Computed values

Task: estimate the DFT (PBEsol) result for a single Cu adatom on Ru(0001) with Sb in a quarter of its top layer (remark: the added element's arrangement is assumed).
Answer: adatom–Ru bond length (shortest) at the lowest-barrier diffusion transition state 2.35 Å, perpendicular height at the transition state for the most favourable hop, referenced to the clean surface's highest atom 1.68 Å, QTAIM (Bader) charge at the saddle point of the lowest-barrier hop 0.04 e and abs(m_s) of the adatom from Hirshfeld partitioning, saddle point of the lowest-barrier hop 0.00 μB

Q: What does r²SCAN+rVV10 give for an isolated Mo adatom on a monolayer of Ru grown pseudomorphically on Mo(110) (remark: the added element's arrangement is assumed)?
A: The adatom–Ru bond length (shortest) at the lowest-barrier diffusion transition state is 2.37 Å, the perpendicular height at the transition state for the most favourable hop, referenced to the clean surface's highest atom is 1.14 Å, the QTAIM (Bader) charge at the saddle point of the lowest-barrier hop is 0.47 e and the abs(m_s) of the adatom from Hirshfeld partitioning, saddle point of the lowest-barrier hop is 0.00 μB.